Computed values

CrGe2S3 in Immm, +2.4% uniaxial strain along [001] by GGA-PBEsol → volume 17.9 Å³ per atom